HSE06 predicts that the (11-20) ordered Mg0.5Cd0.5Te surface [R3m] (11.4 Å thick) has a computed VBM–CBM gap of 2.57 eV.

PBEsol gives the (010) MoRu3Ni2 surface [Amm2] (4.0 Å thick) an average nearest-neighbor distance of 2.421 Å, a height difference between the highest and lowest nuclei in the film of 2.512 Å and a closest atom–atom distance of 2.265 Å.

optB88-vdW gives O substituting for N (next to 4 Hf, 1 Mo and 1 Ti) in Hf2TiMoN2 [Amm2] (1 in 8) a DOS within ~0.4 eV of E_F of 0.578 states/eV per atom.

PBEsol+DMFT gives the (0001) Fe2Co2Al surface [R-3m] (12.3 Å thick) a computed VBM–CBM gap of 0.00 eV.

LDA predicts that Co3Ge2 [R-3m] has a magnetic moment of 0.20 μB per atom.

PBEsol predicts that the Sb_Hg defect (site 1 of 2) in Hg2ZnTe3 [P3m1] (1-in-8 replacement) (remark: doubtful) has an energy of substitution of 1.57 eV.

HSE06 predicts that the (110) NbPdSi surface [Pnma] (4.9 Å thick) (remark: doubtful: it includes the strain energy of another functional's geometry) has a surface energy of 2.30 J m⁻².

optPBE-vdW gives RhAu4 [I4/m] a DOS within ~0.2 eV of E_F of 0.657 states/eV per atom.

PBEsol predicts that ordered Sn2Mg0.5Zn0.5O3 [Pm] has a photon energy at which the absorption coefficient reaches 10 μm⁻¹ of 1.521 eV, a 589 nm reflectivity of 28.34 %, a refractive index n (λ = 589 nm) of 2.945, an optical extinction coefficient at a wavelength of 589 nm of 0.935, a refractive index n (λ = 193 nm) of 1.644 and an optical extinction coefficient at a wavelength of 193 nm of 1.107.

DD-RSH-CAM predicts that a neutral H interstitial in ScF3 [R-3c] (32-atom cell) has a computed widest gap in the density of states around E_F of 9.422 eV, a computed ε(lowest unoccupied) − ε(highest occupied) of 9.422 eV, a net μ_spin per cell of 1 μB and a highest spin magnetic moment among all atomic sites of 0.389 μB.

r2SCAN predicts that the Nb_Pt^{×} defect (next to 3 Nb and 9 Pt) in NbPt7 [C2/m] (supercell size: 32 atoms) has a DOS within ~0.4 eV of E_F of 0.683 states/eV per atom.

vdW-DF3-opt1 gives the (0001) surface of TaZn3 [P63/mmc] (6.7 Å film) a vacuum work function of 4.52 eV.